{"formula": "FeCo2", "case": "(0001) slab, approximately 12 Å thick, {111} in cubic notation, with palladium replacing the outermost cobalt", "xc": "PBE", "density of states within about 0.2 eV of the Fermi energy [states/eV per atom]": 0.849, "DOS spin polarization near EF [%]": -48.00, "largest atomic spin magnetic moment [Bohr magnetons]": 2.649}
{"formula": "SnCN2H5Br3", "sg": "Amm2", "xc": "LDA", "V/N [A^3/atom]": 16.3}
{"formula": "In5GaS6", "case": "germanium substitutional on indium (Ge_In) (site 2 of 3) in a sheet, on 1 of 15 sublattice sites", "xc": "PBE+D3", "remark": "doubtful", "work function Φ [eV]": 4.42}
{"formula": "(010) Sb4Se3Te3 surface", "sg": "C2/m", "case": "thickness t = 8.3 Å", "xc": "TPSS", "remark": "doubtful: it includes the strain energy of another functional's geometry", "E_surf [J m-2]": 0.17}
{"formula": "Co2NiAl", "sg": "I4/mmm", "case": "(100) surface, 5.3 Å film", "xc": "PBE", "work function Φ [eV]": 4.51}
{"formula": "SiC3", "sg": "Cc", "xc": "PET-OMat-S (machine-learned potential)", "V/N [A^3/atom]": 7.5}
{"formula": "CrCl3", "case": "sheet", "xc": "HSEsol", "electron affinity (EA) [eV]": 4.27}
{"formula": "Ta2MoC3", "sg": "C2/m", "xc": "PBEsol", "density of states within about 0.4 eV of the Fermi energy [states/eV per atom]": 0.398}